Q: What does HSE06 give for CuAlTe<sub>2</sub> (110) on top of InGaAs<sub>2</sub> (100) [zincblende (110)] (remark: not checked against measurements)?
A: The hole barrier from the film into the substrate is 0.01 eV and the electron barrier from the substrate into the film is 1.53 eV.

Q: What does r2SCAN+rVV10 with dielectric-dependent hybrid r2SCAN band edges give for F-43m CdS(110) on F-43m GaAs(110)?
A: The hole barrier from the film into the substrate is -1.64 eV.